DFT results

Task: estimate the LDA result for TaVMoP$_3$ (space group #8).
Answer: electronic DOS in a window of about ±0.2 eV centered on the Fermi energy 0.460 states/eV per atom

Task: estimate the HSE result for In2AlGaS4 (space group I-42m).
Answer: volume per atom 23.0 A^3/atom

Task: estimate the PET-MAD-S 1.6+D3(BJ) (machine-learned potential) result for LiHg$_2$AlSe$_4$ (space group #82).
Answer: lowest zone-centre optic mode frequency (negative when imaginary) 27.08 1/cm

Q: What does GGA-PBEsol give for AuIrSe$_2$ (space group #166)?
A: The volume per atom is 21.9 A^3/atom.

Task: estimate the GGA-PBEsol result for K$_2$CaCd$_2$Te$_4$ (space group #12) (remark: doubtful).
Answer: static dielectric constant ε$_0$ 12.5

Task: estimate the CAM-B3LYP result for NaAlPH (space group #186).
Answer: calculated band-gap energy 5.98 eV

Task: estimate the optB88-vdW result for WVRh$_6$ (space group #187).
Answer: electronic DOS in a window of about ±0.2 eV centered on the Fermi energy 0.689 states/eV per atom

Task: estimate the HSE result for In2S (space group Cmcm) (-4.5% biaxial strain in the (001) plane).
Answer: electronic DOS in a window of about ±0.2 eV centered on the Fermi energy 0.170 states/eV per atom, strain energy 46.52 meV atom⁻¹ and average of the two in-plane principal stresses (tension taken as positive) -7.547 GPa

Task: estimate the rVV10 result for CaMgAsCl (space group R-3m).
Answer: volume per atom 24.7 A^3/atom

Q: What does r2SCAN+rVV10 give for SnPbSi$_2$O$_8$ (space group #10)?
A: The harmonic mean of the directional hole effective masses is 1.467 mₑ.

Task: estimate the LDA result for Cs$_4$TlCl$_5$ (space group #79) (+2.4% uniaxial strain along [100], other dimensions held).
Answer: strain energy 2.506 meV atom⁻¹ and tension-positive uniaxial stress 0.884 GPa

Q: What does GGA-PBEsol give for VCo$_3$Al$_2$ (space group #123) (-1.2% uniaxial strain along [001])?
A: The net magnetic moment μ is 0.35 μB/atom.

Task: estimate the GGA-PBEsol result for stannite Cu$_2$ZnGeTe$_4$.
Answer: volume per atom 26.6 A^3/atom

Q: What does r2SCAN+D3(BJ) give for SrTiF$_5$ (space group #15) (at 1.5 GPa)?
A: The net magnetic moment μ is 0.14 μB/atom.

Q: What does GGA-PBEsol give for Cd2BeSeTe2 (space group Imm2) (remark: without LO-TO splitting)?
A: The top zone-centre optical mode is 435 1/cm.

Task: estimate the r²SCAN result for zinc-blende CdSe (space group F-43m) (-1.5% uniaxial strain along [111]).
Answer: strain energy 1.289 meV atom⁻¹ and tension-positive uniaxial stress -0.867 GPa

Task: estimate the MACE-MPA-0 (machine-learned potential) result for MgVCl$_6$ (space group #148) (on the lattice of MgCrCl6).
Answer: lowest zone-centre optic mode frequency (negative when imaginary) 90.77 1/cm

Q: What does r²SCAN give for HfCrSi$_2$C$_4$ (space group #156) (on the lattice of HfMoSi2C4) (remark: without LO-TO splitting)?
A: The top zone-centre optical mode is 812 1/cm.

Q: What does GGA-PBEsol give for Sc2S2Te (space group Immm) (+1.5% biaxial strain in the (100) plane)?
A: The strain energy is 3.606 meV atom⁻¹ and the average of the two in-plane principal stresses (tension taken as positive) is 1.797 GPa.

Task: estimate the GGA-PBEsol result for B19 VPt.
Answer: ρ(300 K) 19.2 micro-ohm cm

Q: What does HSE give for Sc$_3$S$_4$ (space group #139) (-0.8% biaxial strain in the (100) plane)?
A: The volume per atom is 19.3 A^3/atom.

Task: estimate the HSE06+D3(BJ) result for C$_4$F$_{12}$P$_2$ (space group #2).
Answer: calculated direct band gap 5.387 eV, arithmetic mean of the Voigt and Reuss shear moduli 2.64 GPa, modulus of elasticity (Hill average) 6.85 GPa and Poisson's ratio (Voigt–Reuss–Hill average) 0.295

Q: What does HSE give for PbZn$_3$Se$_2$Te$_2$ (space group #8)?
A: The harmonic mean of the directional hole effective masses is 0.629 mₑ.

Task: estimate the HSE12+SOC result for BaSr$_2$ZrAl$_2$O$_9$ (space group #164) (+1% biaxial strain in the (0001) plane, other dimensions held).
Answer: calculated band-gap energy 0.00 eV